| Crystal | Space group | Theory | Result | expt. |
|---|---|---|---|---|
| V2MoO7 | P21/c | r2SCAN+U+rVV10 | volumetric mass density 4.79 g cm⁻³; formation energy with respect to competing phases 33 meV per atom | - |
| YCa2Se | P4/nmm | DFT-r2SCAN | volumetric mass density 3.04 g cm⁻³; formation energy with respect to competing phases 173 meV per atom; cohesive energy (E_coh) 3.69 eV atom⁻¹; Fermi-level density of states 0.75 per eV per atom | - |
| CuIr7Th4 | R-3m | DFT-r2SCAN | E_form -0.8 eV atom⁻¹ | - |
| Zn2CdTeSe2 | Cc | r2SCAN+rVV10 | Young's modulus E 58 GPa | - |
| HfFeMnN3 | I4/mmm | DFT-r2SCAN | maximum local moment m_max 3.15 μ_B; magnetisation μ0M 0.60 T; absolute DOS spin polarization at EF 31 %; energy of the lowest non-ferromagnetic order relative to the ferromagnetic state -10 meV per magnetic atom | - |
| Mg2SiSe4 | I-4 | r2SCAN+rVV10 | E_form -1.0 eV atom⁻¹ | - |
| FePTe | P2_1/c | DFT-r2SCAN | incompressibility 130 GPa | - |
| BeO | P6_222 | DFT-r2SCAN | volumetric mass density 3.22 g cm⁻³; formation energy with respect to competing phases 446 meV per atom; cohesive energy (E_coh) 5.85 eV atom⁻¹ | BeO (P63mc): cohesive energy = 6.12 eV per atom (heats of formation); BeO (wurtzite, P63mc): density = 3.02 g/cm³ (ceramic, 298 K) |